{"compound": "GaSc4N5", "space_group": "Imm2", "method": "r²SCAN", "remark": "doubtful", "electron effective mass m* [mₑ]": 0.95}
{"compound": "K₂GaBiO₄", "space_group": "P2/m, No. 10", "method": "r2SCAN+rVV10", "electron effective mass m* [mₑ]": 0.61}
{"compound": "InAl₃P₃Sb", "space_group": "P3m1, No. 156", "method": "LDA", "remark": "doubtful: the gap is so narrow that the bands may be inverted", "electron effective mass m* [mₑ]": 0.17}
{"compound": "GaAl3AsP2Sb", "space_group": "Amm2", "method": "HISS", "electron effective mass m* [mₑ]": 0.17}
{"compound": "Sr₃S₂Te", "space_group": "P-3m1, No. 164", "method": "PBEsol", "electron effective mass m* [mₑ]": 0.38}
{"compound": "Li₄AuBr₅", "space_group": "R3m, No. 160", "method": "vdW-DF-cx", "electron effective mass m* [mₑ]": 0.44}
{"compound": "SnGe2O6", "space_group": "Ima2", "method": "PBEsol", "electron effective mass m* [mₑ]": 0.32}
{"compound": "CaIn₂PbBr₆", "space_group": "R3, No. 146", "method": "rev-vdW-DF2", "electron effective mass m* [mₑ]": 1.11}
{"compound": "HgCd₅S₄Te₂", "space_group": "R3, No. 146", "method": "HISS", "electron effective mass m* [mₑ]": 0.15}
{"compound": "BaSr3CaTe5", "space_group": "Cm", "method": "PBEsol", "remark": "doubtful", "electron effective mass m* [mₑ]": 0.34}
{"compound": "Na₂InAlSe₂S₂", "space_group": "C2, No. 5", "method": "PBEsol", "electron effective mass m* [mₑ]": 0.26}
{"compound": "CsRbCa2Bi2", "space_group": "P4mm", "method": "LDA", "electron effective mass m* [mₑ]": 0.15}
{"compound": "Sn₃GeS₂Se₆", "space_group": "P3m1, No. 156", "method": "HSE06+D3(BJ)", "electron effective mass m* [mₑ]": 0.47}
{"compound": "Cu3Y2AlO6", "space_group": "C2/m", "method": "PBEsol", "remark": "doubtful", "electron effective mass m* [mₑ]": 0.93}
{"compound": "Co₂Mn₃O₈", "space_group": "P6₃mc, No. 186", "method": "r²SCAN", "remark": "not the ground state; doubtful: the cell isn't fully relaxed", "electron effective mass m* [mₑ]": 2.30}
{"compound": "Rb₂HfBr₆", "space_group": "Fm-3m, No. 225", "method": "PBEsol", "remark": "doubtful", "electron effective mass m* [mₑ]": 1.21}